DFT results

| compound | space group | case | theory | work function φ [eV] |
|---|---|---|---|---|
| Pt2GeSi (0 1 0) | P2_1/m, #11 | t_film = 5.5 Å | LDA | 5.0 |
| molybdenum titanium carbide (MoTiC2) | P-6m2, #187 | (11-20) surface, t_film = 7.1 Å | PBEsol | 4.1 |
| molybdenum germanide (MoGe2) | Pnma, #62 | (0 0 1) surface, t_film = 12.8 Å | PBE | 4.0 |
| Fe-Co compound FeCo2 | P-6m2, #187 | (11-20) surface, t_film = 3.7 Å | r²SCAN | 4.3 |